Simulation summary

formula & symmetry & theory & remark & ΔE$_{mix}$ vs. R$\bar{3}$m Bi$_2$S$_2$Te and R$\bar{3}$m Sb$_2$S$_2$Te [meV atom⁻¹] \\
\hline
BiSbS$_2$Te & P2/m, No. 10 & vdW-DF2 & doubtful: the cell and its end members may not have kept one structure & 0.189 \\
Bi$_3$SbS$_4$Te$_2$ & Pm, No. 6 & optB86b-vdW & doubtful: the cell and its end members may not have kept one structure & -0.373 \\